Crystal & Space group & System & Functional & Remark & Result \\
\hline
triclinic La$_{2}$IrAgZn & P$\bar{1}$ & neutral silver-on-iridium antisite (AgIr), 30-atom cell & HSE06 & - & mean density of states in a window of roughly ±0.4 eV centred on E$_{F}$ 0.582 states/eV per atom \\
monoclinic Y$_{6}$Te$_{3}$Se$_{2}$ & C2/m & - & optPBE-vdW & - & mean density of states in a window of roughly ±0.4 eV centred on E$_{F}$ 0.639 states/eV per atom \\
tetragonal TaTi$_{19}$Rh$_{12}$ & I4/mmm & - & PBEsol & - & mean density of states in a window of roughly ±0.4 eV centred on E$_{F}$ 0.876 states/eV per atom \\
Ge2SbSe3 & P-1 & In substituting for Ge (3-fold site), 1 in 12 & r²SCAN+rVV10 & - & mean density of states in a window of roughly ±0.4 eV centred on E$_{F}$ 0.226 states/eV per atom \\
cubic Sr$_{3}$GaO & Pm$\bar{3}$m & neutral gallium vacancy defect (VGa), 40-atom cell & HISS & - & mean density of states in a window of roughly ±0.4 eV centred on E$_{F}$ 0.436 states/eV per atom \\
trigonal Pt$_{5}$NiAl$_{9}$ & P3m1 & neutral aluminum vacancy defect (VAl) (site 8 of 9), 45-atom cell & PBEsol & - & mean density of states in a window of roughly ±0.4 eV centred on E$_{F}$ 0.261 states/eV per atom \\
tetragonal TiTaNb$_{2}$Co$_{8}$ & P$\bar{4}$m2 & scandium atom occupying a niobium lattice site (ScNb), 1 in 4 & PBEsol & - & mean density of states in a window of roughly ±0.4 eV centred on E$_{F}$ 1.405 states/eV per atom; spin polarisation near the Fermi level -9.10 %; largest local spin magnetic moment μ$_{spin}$ 0.338 μ_B \\
rhombohedral Sr$_{2}$RuRhO$_{6}$ & R$\bar{3}$ & scandium atom occupying a strontium lattice site (ScSr), 1 in 6 & r2SCAN & - & mean density of states in a window of roughly ±0.4 eV centred on E$_{F}$ 0.253 states/eV per atom; spin polarisation near the Fermi level -87.67 %; total magnetization of the cell 8 μ_B; largest local spin magnetic moment μ$_{spin}$ 1.750 μ_B \\
tetragonal Ba$_{2}$SrMgO & P4/mmm & neutral magnesium vacancy defect (VMg), 30-atom cell & r2SCAN & - & mean density of states in a window of roughly ±0.4 eV centred on E$_{F}$ 0.741 states/eV per atom \\
hexagonal MoN & P6$_{3}$/mmc & lutetium atom occupying a molybdenum lattice site (LuMo) (site 1 of 2), 6.25% Lu & r2SCAN & - & mean density of states in a window of roughly ±0.4 eV centred on E$_{F}$ 0.383 states/eV per atom \\
Pd3Pb2Te2 & Pmmn & neutral Pd vacancy (9-fold site), 28-atom cell & HSE06 & - & mean density of states in a window of roughly ±0.4 eV centred on E$_{F}$ 0.262 states/eV per atom \\
tetragonal Mg$_{5}$Pd$_{4}$Ni & P4/mmm & platinum atom occupying a palladium lattice site (PtPd) (next to 8 Mg, 1 Ni and 5 Pd), 1 in 16 & LDA & - & mean density of states in a window of roughly ±0.4 eV centred on E$_{F}$ 0.348 states/eV per atom \\
6R-TaS2 & R3m & Hf substituting for Ta (site 1 of 2), 1 in 8 & HSE06+D3(BJ) & doubtful: the cells may differ in a second way, such as a distortion that only some of them made, so their differences needn't come from the stated change & mean density of states in a window of roughly ±0.4 eV centred on E$_{F}$ 0.318 states/eV per atom \\
rhombohedral Zr$_{3}$Ag$_{3}$S$_{8}$ & R$\bar{3}$m & lithium atom occupying a silver lattice site (LiAg) (6-fold site), 1 in 6 & HSE06 & - & mean density of states in a window of roughly ±0.4 eV centred on E$_{F}$ 0.170 states/eV per atom \\
Ni6CuGe & P-6m2 & neutral Ni vacancy (site 2 of 2), 24-atom cell & LDA & - & mean density of states in a window of roughly ±0.4 eV centred on E$_{F}$ 1.342 states/eV per atom; spin polarisation near the Fermi level -19.89 %; largest local spin magnetic moment μ$_{spin}$ 0.250 μ_B \\
tetragonal Ba$_{2}$IrGaN & P4/mmm & ruthenium atom occupying an iridium lattice site (RuIr), 1 in 6 & r²SCAN+D3(BJ) & - & mean density of states in a window of roughly ±0.4 eV centred on E$_{F}$ 0.572 states/eV per atom \\
orthorhombic HfZrW$_{2}$Ag$_{2}$ & Imma & - & r2SCAN & - & mean density of states in a window of roughly ±0.4 eV centred on E$_{F}$ 0.470 states/eV per atom; enthalpy of mixing ΔH$_{mix}$ from the P4/nmm end members HfWAg and ZrWAg 3.486 meV per atom \\
HfTe & P4/nmm & Mo substituting for Hf, 1 in 16 & r²SCAN+SOC & - & mean density of states in a window of roughly ±0.4 eV centred on E$_{F}$ 0.504 states/eV per atom \\
Zr2TiMoC4 & R3m & Ge substituting for C (next to 3 Mo and 3 Zr), 1 in 16 & PBEsol & doubtful: the cell, or its vacuum, may be too small for this result & mean density of states in a window of roughly ±0.4 eV centred on E$_{F}$ 0.236 states/eV per atom \\
hexagonal Hf$_{4}$C$_{2}$AsTe & P$\bar{6}$m2 & titanium atom occupying a hafnium lattice site (TiHf) (site 1 of 2), 1 in 16 & HSE06 & - & mean density of states in a window of roughly ±0.4 eV centred on E$_{F}$ 0.250 states/eV per atom \\
monoclinic PdTa$_{2}$S$_{4}$Se$_{2}$ & C2/m & - & LDA & - & mean density of states in a window of roughly ±0.4 eV centred on E$_{F}$ 0.155 states/eV per atom \\
Hf5AlPb2 & I4/mcm & - & HSE06 & - & mean density of states in a window of roughly ±0.4 eV centred on E$_{F}$ 0.613 states/eV per atom \\
cubic YbNi$_{4}$Au & F$\bar{4}$3m & neutral ytterbium vacancy defect (VYb), 24-atom cell & r2SCAN & 4f moments left out & mean density of states in a window of roughly ±0.4 eV centred on E$_{F}$ 1.143 states/eV per atom; spin polarisation near the Fermi level -63.84 %; largest local spin magnetic moment μ$_{spin}$ 0.649 μ_B \\
InAuNiSn & P3m1 & - & GAM & - & mean density of states in a window of roughly ±0.4 eV centred on E$_{F}$ 0.473 states/eV per atom \\